Simulation summary

[hybrid DFT (HSE06)] SrCuSb in P6_3/mmc: calculated minimum vertical gap between the valence and conduction bands = 0.99 eV, calculated electronic band gap Eg with SOC included = 0.22 eV, calculated direct band gap with SOC = 0.81 eV
[hybrid DFT (HSE06)] RbBaAlF6 in P-31c: calculated minimum vertical gap between the valence and conduction bands = 8.30 eV, calculated electronic band gap Eg with SOC included = 8.31 eV
[DFT (r2SCAN)] Rb2LiIrH6 in P-3m1: calculated minimum vertical gap between the valence and conduction bands = 3.86 eV, calculated electronic band gap Eg with SOC included = 3.48 eV
[DFT (r2SCAN)] double perovskite Ca2InNbO6: calculated minimum vertical gap between the valence and conduction bands = 4.24 eV
[hybrid DFT (HSE06)] Rb2SnCl4F2 in C2/m: calculated minimum vertical gap between the valence and conduction bands = 4.79 eV, calculated electronic band gap Eg with SOC included = 4.79 eV, calculated direct band gap with SOC = 4.79 eV
[hybrid DFT (HSE06)] Cs2Cd2SeS2 in C2/m: calculated minimum vertical gap between the valence and conduction bands = 1.91 eV, calculated electronic band gap Eg with SOC included = 1.90 eV
[hybrid DFT (HSE06)] HgGe2Br4 in Cm: calculated minimum vertical gap between the valence and conduction bands = 2.38 eV, calculated electronic band gap Eg with SOC included = 2.27 eV, calculated direct band gap with SOC = 2.32 eV
[hybrid DFT (HSE06)] YWO4Cl in C2/m: calculated minimum vertical gap between the valence and conduction bands = 4.91 eV, calculated electronic band gap Eg with SOC included = 4.52 eV, calculated direct band gap with SOC = 4.88 eV
[hybrid DFT (HSE06)] Mn3Fe2O8 in C2/m: calculated minimum vertical gap between the valence and conduction bands = 1.11 eV
[hybrid DFT (HSE06)] BaCuScSeS2 in Cmcm: calculated minimum vertical gap between the valence and conduction bands = 1.80 eV, calculated electronic band gap Eg with SOC included = 1.60 eV
[hybrid DFT (HSE06)] TlDyIn2Cl6 in R3 (remark: 4f levels left out): calculated minimum vertical gap between the valence and conduction bands = 3.88 eV, calculated electronic band gap Eg with SOC included = 3.61 eV, calculated direct band gap with SOC = 3.72 eV
[hybrid DFT (HSE06)] ZnFeP2O7 in P2_1/c: calculated minimum vertical gap between the valence and conduction bands = 4.00 eV